Simulation summary

compound & system & theory & remark & result \\
\hline
gallium- and lanthanum-codoped wurtzite AlN, with 4.17% and 4.17% of cation sites occupied, respectively & stress-free, one quasi-random Al44Ga2La2N48 cell, single domain & DFT-PBEsol & not checked against measurements & elastic stiffness constant C$_{11}$ 338 GPa; elastic stiffness constant C$_{12}$ 134 GPa; elastic stiffness constant C$_{13}$ 108 GPa; elastic stiffness constant C$_{33}$ 334 GPa; elastic stiffness constant C$_{44}$ 96 GPa \\
wurtzite AlN with 50% Er on the cation sublattice & stress-free, one quasi-random Al24Er24N48 cell, single domain & DFT (LDA) & not checked against measurements & elastic stiffness constant C$_{11}$ 218 GPa; elastic stiffness constant C$_{12}$ 137 GPa; elastic stiffness constant C$_{13}$ 125 GPa; elastic stiffness constant C$_{33}$ 168 GPa; elastic stiffness constant C$_{44}$ 80 GPa \\
polar orthorhombic HfO$_2$ (space group 29) with cation-site In at 6.25% and compensating O vacancies on 1.56% of the O sublattice & (001) film at -2% biaxial strain, one quasi-random Hf30In2O63 cell, single domain, axis 1 the long one and 3 along the polarization as counted from fluorite & DFT (LDA) & not checked against measurements & elastic stiffness constant C$_{11}$ 466 GPa; elastic stiffness constant C$_{22}$ 414 GPa; elastic stiffness constant C$_{33}$ 438 GPa; elastic stiffness constant C$_{23}$ 162 GPa; elastic stiffness constant C$_{13}$ 159 GPa; elastic stiffness constant C$_{12}$ 213 GPa \\
Al-doped wurtzite ZnO with Al on 12.5% of cation sites and charge-compensating vacancies on 6.25% of cation sites & stress-free, one quasi-random Zn39Al6O48 cell, single domain & DFT (LDA) & not checked against measurements & elastic stiffness constant C$_{11}$ 194 GPa; elastic stiffness constant C$_{12}$ 114 GPa; elastic stiffness constant C$_{13}$ 100 GPa; elastic stiffness constant C$_{33}$ 198 GPa; elastic stiffness constant C$_{44}$ 38 GPa \\
wurtzite-type AlN containing 8.33 at.% substitutional phosphorus on an anion basis & stress-free, Al48P4N44 cell, single domain & r²SCAN+rVV10 & not checked against measurements & elastic stiffness constant C$_{11}$ 367 GPa; elastic stiffness constant C$_{12}$ 133 GPa; elastic stiffness constant C$_{13}$ 97 GPa; elastic stiffness constant C$_{33}$ 359 GPa; elastic stiffness constant C$_{44}$ 109 GPa \\
polar orthorhombic Hf$_{0.5}$Zr$_{0.5}$O$_2$ (space group 29) with cation-site La at 6.25% and compensating O vacancies on 1.56% of the O sublattice & (001) film at -3% biaxial strain, one quasi-random Hf15Zr15La2O63 cell, single domain, axis 1 the long one and 3 along the polarization as counted from fluorite & DFT (LDA) & not checked against measurements & elastic stiffness constant C$_{11}$ 423 GPa; elastic stiffness constant C$_{22}$ 356 GPa; elastic stiffness constant C$_{33}$ 403 GPa; elastic stiffness constant C$_{23}$ 158 GPa; elastic stiffness constant C$_{13}$ 164 GPa; elastic stiffness constant C$_{12}$ 197 GPa \\
magnesium- and silicon-codoped wurtzite Al$_{0.75}$Sc$_{0.25}$N, with 4.17% and 4.17% of cation sites occupied, respectively & stress-free, one quasi-random Al32Sc12Si2Mg2N48 cell, single domain & r²SCAN+rVV10 & not checked against measurements & elastic stiffness constant C$_{11}$ 326 GPa; elastic stiffness constant C$_{12}$ 148 GPa; elastic stiffness constant C$_{13}$ 128 GPa; elastic stiffness constant C$_{33}$ 244 GPa; elastic stiffness constant C$_{44}$ 104 GPa \\
calcium- and zirconium-codoped wurtzite Al$_{0.75}$Sc$_{0.25}$N, with 2.08% and 2.08% of cation sites occupied, respectively & stress-free, one quasi-random Al34Sc12ZrCaN48 cell, single domain & DFT-PBEsol & not checked against measurements & elastic stiffness constant C$_{11}$ 298 GPa; elastic stiffness constant C$_{12}$ 143 GPa; elastic stiffness constant C$_{13}$ 127 GPa; elastic stiffness constant C$_{33}$ 217 GPa; elastic stiffness constant C$_{44}$ 94 GPa \\
polar orthorhombic HfO$_2$ (space group 29) with cation-site Gd at 6.25% and compensating O vacancies on 1.56% of the O sublattice & (001) film at +3% biaxial strain, one quasi-random Hf30Gd2O63 cell, single domain, axis 1 the long one and 3 along the polarization as counted from fluorite & DFT-PBEsol & not checked against measurements & elastic stiffness constant C$_{11}$ 97 GPa; elastic stiffness constant C$_{22}$ 313 GPa; elastic stiffness constant C$_{33}$ 306 GPa; elastic stiffness constant C$_{23}$ 85 GPa; elastic stiffness constant C$_{13}$ 22 GPa; elastic stiffness constant C$_{12}$ 7 GPa \\
HfO$_2$ (polar orthorhombic, No. 29) doped with Sc on 12.5% of cation sites and F on 6.25% of anion sites & stress-free, one quasi-random Hf28Sc4O60F4 cell, single domain, axis 1 the long one and 3 along the polarization as counted from fluorite & DFT-PBEsol & not checked against measurements & elastic stiffness constant C$_{11}$ 373 GPa; elastic stiffness constant C$_{22}$ 377 GPa; elastic stiffness constant C$_{33}$ 378 GPa; elastic stiffness constant C$_{23}$ 126 GPa; elastic stiffness constant C$_{13}$ 109 GPa; elastic stiffness constant C$_{12}$ 143 GPa \\
wurtzite Al0.67Sc0.33N with La on 8.33% of the cation sites & (0001) film at -2% biaxial strain, one quasi-random Al28Sc16La4N48 cell, single domain & r²SCAN+rVV10 & not checked against measurements & elastic stiffness constant C$_{11}$ 265 GPa; elastic stiffness constant C$_{12}$ 148 GPa; elastic stiffness constant C$_{13}$ 121 GPa; elastic stiffness constant C$_{33}$ 244 GPa; elastic stiffness constant C$_{44}$ 68 GPa \\
Al-doped wurtzite Zn$_{0.67}$Mg$_{0.33}$O with Al on 4.17% of cation sites and charge-compensating vacancies on 2.08% of cation sites & stress-free, one quasi-random Zn29Mg16Al2O48 cell, single domain & DFT-HSE06 & not checked against measurements & elastic stiffness constant C$_{11}$ 202 GPa; elastic stiffness constant C$_{12}$ 108 GPa; elastic stiffness constant C$_{13}$ 94 GPa; elastic stiffness constant C$_{33}$ 185 GPa; elastic stiffness constant C$_{44}$ 46 GPa \\
wurtzite BeO with 4.17% Mg on the cation sublattice & stress-free, one quasi-random Be46Mg2O48 cell, single domain & DFT-PBEsol & not checked against measurements & elastic stiffness constant C$_{11}$ 411 GPa; elastic stiffness constant C$_{12}$ 125 GPa; elastic stiffness constant C$_{13}$ 97 GPa; elastic stiffness constant C$_{33}$ 436 GPa; elastic stiffness constant C$_{44}$ 129 GPa \\
polar orthorhombic (Pca21) ZrO2 with Ce on 12.5% of the cation sites, with the dopants filling adjacent cation planes in turn, normal to the polar phase's b axis & stress-free, Zr28Ce4O64 cell, single domain, axis 1 the long one and 3 along the polarization as counted from fluorite & DFT-r2SCAN & not checked against measurements & elastic stiffness constant C$_{11}$ 324 GPa; elastic stiffness constant C$_{22}$ 378 GPa; elastic stiffness constant C$_{33}$ 375 GPa; elastic stiffness constant C$_{23}$ 132 GPa; elastic stiffness constant C$_{13}$ 107 GPa; elastic stiffness constant C$_{12}$ 129 GPa \\
wurtzite AlN with 4.17% Nd on the cation sublattice & stress-free, one quasi-random Al46Nd2N48 cell, single domain & DFT-HSE06 & not checked against measurements & elastic stiffness constant C$_{11}$ 374 GPa; elastic stiffness constant C$_{12}$ 138 GPa; elastic stiffness constant C$_{13}$ 111 GPa; elastic stiffness constant C$_{33}$ 356 GPa; elastic stiffness constant C$_{44}$ 111 GPa \\
polar o-ZrO$_2$ co-doped on the cation sublattice with Y (3.12%) and Ta (3.12%) & stress-free, one quasi-random Zr30YTaO64 cell, single domain, axis 1 the long one and 3 along the polarization as counted from fluorite & DFT-HSE06 & not checked against measurements & elastic stiffness constant C$_{11}$ 341 GPa; elastic stiffness constant C$_{22}$ 399 GPa; elastic stiffness constant C$_{33}$ 391 GPa; elastic stiffness constant C$_{23}$ 129 GPa; elastic stiffness constant C$_{13}$ 97 GPa; elastic stiffness constant C$_{12}$ 131 GPa \\